Computed values

[HSE06 on r2SCAN geometries] amorphous InGaZnO4 (cooled at 3 K/ps), O atom (bonded to 2 In and 2 Zn; 2.97 Å from the defect) at an O vacancy holding one H (charge +1; as H on metal; the missing O was bonded to 3 In and 1 Zn; nearest metals Zn at 2.0 Å, In at 2.0 Å, In at 2.7 Å, In at 3.1 Å and Ga at 3.3 Å) (remark: such values missed their lab check; a learned potential made the glass; the sign means little, as η is near 1): ¹⁷O quadrupolar coupling constant C_Q = -2.44 MHz